1. orthorhombic TiSeS in Imma, superlattice with 1/1 periodicity: DFT (LDA) N(E) within ~0.4 eV of EF 0.305 states/eV per atom
2. monoclinic HfZrTiRuN4 in P2/m, superlattice with 1/1 periodicity: SCAN N(E) within ~0.4 eV of EF 0.547 states/eV per atom
3. tetragonal intermetallic CaCoSn in P4/nmm: v2-sregTM N(E) within ~0.4 eV of EF 0.758 states/eV per atom, spin polarisation in the vicinity of the Fermi level -0.39 %, largest on-site spin moment 0.791 μ_B
4. tetragonal ordered Pd2Ge0.5Si0.5 in P4/mmm: mTASK N(E) within ~0.4 eV of EF 0.354 states/eV per atom
5. trigonal PdPt2NiSiGe in P3m1, superlattice with 1/1 periodicity: DFT (r2SCAN) N(E) within ~0.4 eV of EF 0.314 states/eV per atom
6. hexagonal intermetallic ZrVPt4Ga2 in P-6m2, superlattice with 1/1 periodicity: WC N(E) within ~0.4 eV of EF 0.521 states/eV per atom
7. tetragonal hafnium titanium arsenide (HfTiAs) in I4/mmm, superlattice with 1/1 periodicity: DFT (r2SCAN) N(E) within ~0.4 eV of EF 0.722 states/eV per atom
8. tetragonal intermetallic Pt4CoNi in P4/nmm, superlattice with 2/2 periodicity: DFT (LDA) N(E) within ~0.4 eV of EF 1.298 states/eV per atom, spin polarisation in the vicinity of the Fermi level -26.41 %, polycrystalline shear modulus in the Voigt-Reuss-Hill approximation 104.1 GPa, E_VRH 277.6 GPa, largest on-site spin moment 1.907 μ_B, μ_orb of the most magnetic element 0.039 μ_B